Simulation summary

In substituting for Cu in infinite-layer SrCuO2 (P4/mmm) (1 in 8) was studied in GGA-PBEsol (remark: doubtful: the cells may be in different spin or electronic states, so their differences needn't come from the stated change), where its near-Fermi-level density of states (DOS, window half-width ≈ 0.4 eV) equals 0.159 states/eV per atom.